monoclinic Be4ZnSe4S (space group P2_1, monoclinic), (1 0 0) surface; r2SCAN+rVV10; surface energy: 0.63 J/m2
orthorhombic Ga4Ni2Co3Ge2 (space group Immm, orthorhombic); r²SCAN; largest atomic moment: 1.10 μB; magnetisation: 0.21 T; size of the spin polarisation at Fermi level: 30 %; lead of parallel spins over the best other order: 9 meV per magnetic atom
orthorhombic TiGeSi (space group Cmcm, orthorhombic), (0 4 1) surface; r²SCAN; work function: 4.73 eV
Ta4SeS (space group P4/nmm); LDA; volume: 17.0 Å³/atom
tetragonal Be5Pd2Rh4 (space group I4/mmm, tetragonal); r²SCAN; density: 9.15 g/cm³; energy above competing phases: 21 meV/atom; cohesive energy: 5.04 eV/atom; states at Fermi level: 0.46 per eV per atom
cubic Au6CuPt (space group Fm-3m, cubic); r²SCAN; density: 18.04 g/cm³; energy above competing phases: 45 meV/atom; cohesive energy: 3.76 eV/atom; states at Fermi level: 0.29 per eV per atom
triclinic Mn8LaSr7Se8O48 (space group P1, triclinic); r2SCAN+U (remark: the magnetic order is undecided); net magnetic moment: 0.01 μB/atom
tetragonal Ba4Sr3O12 (space group I4/mmm, tetragonal); HSE; net magnetic moment: 0.00 μB/atom
LiGe3P3 (space group P4/m); r2SCAN+rVV10; shear modulus: 18 GPa; Young's modulus: 45 GPa
orthorhombic Al12Ru4Zr3 (space group Cmcm, orthorhombic); r²SCAN; bulk modulus: 148 GPa
orthorhombic BeSiN2 (beryllium silicon nitride) (space group Pna2_1, orthorhombic), start: r²SCAN; G₀W₀@r2SCAN; least direct gap by G0W0 from r2SCAN: 6.40 eV; excess of the least direct gap over the band gap by G0W0 from r2SCAN: 0.00 eV
orthorhombic TaAsO4 (space group Pna2_1, orthorhombic); HSE; calculated least direct gap: 4.46 eV; calculated band gap with spin-orbit coupling: 4.45 eV
Ba5O(O2)4 (space group C2/m), (100) surface; r²SCAN; surface energy: 0.56 J/m2
Y2CuSi (space group Amm2); r2SCAN+rVV10; formation energy: -0.60 eV/atom
tetragonal Al3Li4Sb2Te2I3 (space group I-4m2, tetragonal); r2SCAN+rVV10; volume: 30.3 Å³/atom
tetragonal ordered PbSnSe1.8S0.2 (space group P4/m, tetragonal); vdW-DF3-opt2; net magnetic moment: 0.00 μB/atom